{"formula": "a Si vacancy with added H near the interface of HfO2/SiO2 on Si(001)", "case": "3.0 Å into the Si from interface 1, the upper (001) face of Si against SiO2", "xc": "r²SCAN", "remark": "one site in one model; a nearby site is lower; a lower state of another sort isn't counted; not checked against measurements", "reaction energy ΔE for passivation with a reservoir of H2 molecules (Fermi level in the middle of the silicon band gap, negative when exothermic) [eV]": -0.99}
{"formula": "vacuum-separated Hf0.5Zr0.5O2 (112) slab containing 8 cation planes and constructed from the tetragonal structure (space group P42/nmc)", "case": "planes indexed in a 3.6 × 3.6 × 5.2 Å lattice, alternating hafnium and zirconium planes, oxygen adatoms bound as peroxide at 3 per 37 Å² on each face", "xc": "PBEsol on r2SCAN+rVV10 geometries", "remark": "not checked against measurements", "magnitude of the vacuum potential step across the slab [eV]": 0.16}
{"formula": "amorphous In-Zn oxide (In:Zn = 1:2)", "case": "Zn atom (bonded to 4 O at 1.96 to 2.05 Å), defect-free, quenched sample 5", "xc": "r2SCAN with semicore states", "remark": "such values missed their lab check; a learned potential made the glass", "⁶⁷Zn quadrupole coupling constant (C_Q) [MHz]": -18.4}
{"formula": "amorphous indium gallium zinc oxide with an atomic ratio of In:Ga:Zn = 1:3:6", "case": "O atom (neighbours Ga at 1.85 Å (which has 4 O), Zn at 2.01 Å (3 O), Zn at 2.07 Å (5 O), Ga at 2.13 Å (5 O); 2.76 Å from the defect) at an O vacancy (charge 0; the missing O was bonded to 1 Ga and 3 Zn; nearest metals Zn at 1.7 Å, Zn at 1.7 Å, Zn at 1.9 Å, Ga at 2.1 Å and Ga at 3.3 Å), spectral broadening 1 eV, measured ZnO peak used as the energy calibration standard", "xc": "LAK with a full core hole on r2SCAN geometries", "remark": "not checked against measurements; a learned potential made the glass", "X-ray absorption cross-section σ at O K-edge peak 1 of 3 [Mb]": 0.92, "O K-edge absorption cross section at the 2nd of 3 peaks [Mb]": 0.90, "O K-edge XANES intensity at the top of peak 3 of 3 (as a cross section) [Mb]": 0.36}
{"formula": "amorphous In-Ga oxide (In:Ga = 3:1)", "case": "O atom (bonded to 4 In; 3.16 Å from the defect) at an O vacancy holding one H (charge -1; as H on metal; the missing O was bonded to 4 In; nearest metals In at 2.0 Å, In at 2.3 Å, In at 2.3 Å, In at 2.3 Å and In at 3.6 Å)", "xc": "HSE06 on r2SCAN geometries", "remark": "such values missed their lab check; a learned potential made the glass; it may ionize in a larger cell; metals trap two of the electrons, and in HSE06 such forms are almost never as stable as charge +1", "NQCC C_Q for ¹⁷O [MHz]": -3.67}
{"formula": "MgO", "sg": "Fm-3m", "case": "Na on Mg's site next to Ti on Mg's site, charge 0, spin 1/2, about Cs symmetry, nucleus: Ti with 6 O at 1.98 to 2.12 Å, part of the defect and with the most spin", "xc": "DD-PBE0 on HSE06 geometries", "remark": "not checked against measurements", "nuclear quadrupole coupling constant CQ of ⁴⁷Ti [MHz]": 38.0}
{"formula": "amorphous phase of GeSe", "case": "reaction Ge-Ge + NH3 → Ge-NH2 + H-Ge of one molecule with one Ge-Ge bond, at one 2.5 Å bond picked for a low transition state, with the attacked Ge bonded to 4 Ge, and the leaving Ge to 3 Se and 1 Ge at angles of 92°, 93° and 148° to the bond", "xc": "r2SCAN+rVV10", "remark": "a learned potential made the glass; other bonds change too", "ZPVE contribution to the reaction energy ΔEr (w.r.t. the gas-phase reactant and guest-free glass) [eV]": 0.03}
{"formula": "alpha-Al2O3", "sg": "R-3c", "case": "C on O's site next to Ga on Al's site, charge +3, spin 1/2, about C1 symmetry, nucleus: Ga with 5 O at 1.91 to 2.05 Å and 1 C at 2.12 Å, part of the defect, 2.12 Å from the atom with the most spin", "xc": "PBEsol on HSE06 geometries", "remark": "the isotropic part lacks core polarization", "⁶⁹Ga isotropic hyperfine coupling [MHz]": 142, "Ga-69 dipolar hyperfine constant A_dip (A∥ = A_iso + 2A_dip) [MHz]": 18.5}
{"formula": "initially bare cubic TaN(100), then modified (added O: 1.3 per nm²)", "case": "recoil ejection of O from the surface, momentum imparted along the outward normal to the topmost atom, O, held to the surface by 1 O-Ta bond, 0.77 nm² surface cell at 0 K", "xc": "r²SCAN", "remark": "not checked against measurements", "unrelaxed binding energy of O (cost of removal as a neutral atom, all atoms fixed) [eV]": 8.80}
{"formula": "bulk Fe", "sg": "Im-3m", "case": "etch reaction Fe(s) + 2 HCl(g) + N2H4(g) → FeCl2(N2H4)(g) + H2(g)", "xc": "RPBE//r2SCAN+rVV10", "remark": "only r2SCAN+rVV10 has a lab check's verdict", "overall ΔE per removed atom [eV]": -0.45}
{"formula": "Cu diffusion along the coincidence interface of Ru(0001) with two sheets of graphene", "case": "matched at 13:16 surface cells, rotated by 13.9°, graphene strained by -1% and -1%", "xc": "RPBE+D4", "remark": "the same calculation in r2SCAN missed its lab check; an idealized interface; its electronic state is unsure; its dispersion energy is unsure", "ΔE for moving the solute from its most stable bulk Ru site to the segregation site (negative = downhill) [eV]": -1.02}
{"formula": "aqueous-phase oxidation by H2SO5 of the Si-H bond in silicon modeled as a Si(SiH3)(OH)2-H cluster", "case": "multi-step oxidation pathway, 3 extra explicit waters, 1 mol L⁻¹ pre-associated etchant", "xc": "ωB97M-V/SMD//B3LYP-D4", "remark": "this method missed its lab check", "Eel(reactant complex) − Eel(separated reactants) [kJ/mol]": -39.4, "Eel(TS1) − Eel(separated reactants) for Si–O bond formation with H transfer [kJ/mol]": 15.0, "electronic energy ΔE of the addition intermediate referenced to the free reactants [kJ/mol]": -16.8, "electronic energy of the second transition state relative to the separated reactants (H-O forms, Si-H breaks, O-O breaks and 2 H transfers) [kJ/mol]": 49.5, "electronic energy ΔE of the product complex referenced to the free reactants [kJ/mol]": -508.0}
{"formula": "beta-Ga2O3", "sg": "C2/m", "case": "Fe on Ga's site next to Mg on Ga's site, charge -1, spin 5/2, on the Ga site with 6 O at a mean 2.00 Å and the Ga site with 6 O at a mean 2.00 Å, about C1 symmetry, nucleus: Fe with 6 O at 1.89 to 2.17 Å, part of the defect and with the most spin", "xc": "HSE06", "remark": "transition-metal guests' couplings missed their lab check; the orbital term is left out, and may be large", "⁵⁷Fe Fermi contact coupling [MHz]": -20.9, "iron-57 axial hyperfine constant (A∥ − A_iso)/2 [MHz]": 0.09}
{"formula": "single Ir impurity on a lattice site in the uppermost plane of the stepped (10-15) surface of Ru", "xc": "RPBE on rescaled rev-vdW-DF2 geometries", "remark": "the same calculation in rev-vdW-DF2 missed its lab check on pure metals", "substitutional formation energy E_form (Ir supplied by solid iridium, Ru removed to solid ruthenium) [eV]": -0.32, "segregation energy relative to the equivalent site 3.9 Å below the surface (negative if this site is favored) [eV]": -0.12}
{"formula": "CuAu-I ordered As2GaIn", "sg": "P-4m2, no. 115", "case": "silicon–hydrogen defect pair (Si_{In}–H_{i}), In and Ga in alternate (001) planes (the real alloy is mostly random), charge 0, Cs symmetry, local vibrational mode: the highest of 5, mainly a stretch of Si-H", "xc": "r²SCAN", "harmonic wavenumber [1/cm]": 1933, "harmonic vibrational frequency (64-site supercell, single k-point) [1/cm]": 1941, "harmonic wavenumber with deuterium substituted for the hydrogen atom of the defect [1/cm]": 1387, "harmonic vibrational frequency with silicon-30 substituted for the defect's silicon-28 atom [1/cm]": 1931}
{"formula": "gallium nitride (GaN)", "sg": "P63mc, no. 186", "case": "N-site Se at a c-type TSD, screw dislocation, b = [0001], line parallel to b, lowest-energy core configuration found, 1 defect per 10.4 Å of dislocation length", "xc": "r²SCAN", "shortest interatomic distance to Se at the core in charge state +1 [Å]": 1.86, "Löwdin Q(Se), core site, charge state +1 [e]": 0.45, "distance of the lowest-energy site from the dislocation core centre, charge state +1 [Å]": 0.3, "excess Voronoi cell volume in the defect-free core at its preferred segregation site (charge state +1) [%]": -3.9}